{"compound": "third transition state in the aqueous cleavage of the Sn-O bond of Sn(CH3)(OH)2-OSn(OH)2CH3 (a cluster model of a tin-oxo resist) by oxalic acid", "system": "3 further explicit waters, etchant at 1 mol/L, a path on which the metal first binds the new group; at this point: Sn-O breaks", "method": "B3LYP-D4/C-PCM", "Sn-O distance (bond to the leaving group) [Å]": 2.878, "magnitude of the imaginary frequency [cm-1]": 67}